monolayer H-WTe2 on a polar monolayer of α-In2Se3, 2×2 on √3×√3 cells, rotated by 30°, the polar layer strained to fit, as the polar layer's dipole switches from away from H-WTe2 to toward it by optB86b-vdW (remark: not checked against measurements; rough, as the gap is nearly or fully closed) -> change in total energy per unit area 1.94 meV/Å², change in the vacuum electrostatic potential offset V_top − V_bottom 1.863 V, change in the valence band offset (H-WTe2's edge minus the polar layer's) -0.787 eV, change in the conduction band offset (H-WTe2's edge minus the polar layer's) -0.751 eV, change in the mean electrostatic potential at H-WTe2's atoms relative to the polar layer's 0.759 V
ML HfS2/ML Ga2S3 vdW heterostructure (Ga2S3 in the polar α-In2Se3 phase), (1×1) on (1×1), polar sheet strained to be commensurate, on flipping its out-of-plane polarisation from away to towards HfS2 by optB86b-vdW (remark: not checked against measurements) -> change in total energy per unit area 0.57 meV/Å², change in the vacuum electrostatic potential offset V_top − V_bottom 2.779 V, shift of the HfS2 conduction band minimum relative to that of the polar layer -1.380 eV, relative electrostatic potential shift ΔV_avg (HfS2 atomic-site average minus polar-layer atomic-site average) 1.357 V
ML HfSe2/ML In2S3 vdW heterostructure (In2S3 in the polar α-In2Se3 phase), (1×1) on (1×1), polar sheet strained to be commensurate, on flipping its out-of-plane polarisation from away to towards HfSe2 by HSE06-D3(BJ) on r2SCAN+rVV10 geometries (remark: not checked against measurements) -> change in total energy per unit area 0.82 meV/Å²
monolayer WS2 on a polar monolayer of CuBiP2S6, 2×2 on 1×1 cells, the polar layer strained to fit, as the polar layer's dipole switches from away from WS2 to toward it by optB86b-vdW (remark: not checked against measurements) -> change in total energy per unit area -1.13 meV/Å², change in the vacuum electrostatic potential offset V_top − V_bottom 0.535 V, shift of the WS2 conduction band minimum relative to that of the polar layer -0.247 eV, relative electrostatic potential shift ΔV_avg (WS2 atomic-site average minus polar-layer atomic-site average) 0.272 V
MoS2/CuInP2Se6 heterostructure (monolayer on polar monolayer), (2×2) on (1×1), polar sheet strained to be commensurate, on flipping its out-of-plane polarisation from away to towards MoS2 by optB86b-vdW (remark: not checked against measurements) -> change in total energy per unit area -1.56 meV/Å², change in the vacuum electrostatic potential offset V_top − V_bottom 0.647 V, shift of the MoS2 conduction band minimum relative to that of the polar layer -0.322 eV, relative electrostatic potential shift ΔV_avg (MoS2 atomic-site average minus polar-layer atomic-site average) 0.311 V
monolayer MoSe2 on a polar monolayer of α-In2Se3-type In2S3, 2×2 on √3×√3 cells, rotated by 30°, the polar layer strained to fit, as the polar layer's dipole switches from away from MoSe2 to toward it by rev-vdW-DF2 (remark: not checked against measurements; rough, as the gap is nearly or fully closed) -> change in total energy per unit area 1.13 meV/Å², ΔVBO (MoSe2 VBM − polar-layer VBM) -1.244 eV, relative electrostatic potential shift ΔV_avg (MoSe2 atomic-site average minus polar-layer atomic-site average) 1.223 V
ML GaS/ML Ga2S3 vdW heterostructure (Ga2S3 in the polar α-In2Se3 phase), (1×1) on (1×1), polar sheet strained to be commensurate, on flipping its out-of-plane polarisation from away to towards GaS by HSE06-D3(BJ) on r2SCAN+rVV10 geometries (remark: not checked against measurements) -> change in total energy per unit area 0.57 meV/Å², change in the vacuum electrostatic potential offset V_top − V_bottom 3.335 V
monolayer MoS2 supported on a monolayer of polar α-phase In2Se3, √7×√7 on 2×2 cells, rotated by 19°, the polar layer strained to fit, as the polar layer's dipole switches from away from MoS2 to toward it by r2SCAN+rVV10 (remark: not checked against measurements) -> change in total energy per unit area 0.93 meV/Å², change in the vacuum electrostatic potential offset V_top − V_bottom 2.416 V, shift of the MoS2 conduction band minimum relative to that of the polar layer -1.126 eV, relative electrostatic potential shift ΔV_avg (MoS2 atomic-site average minus polar-layer atomic-site average) 1.158 V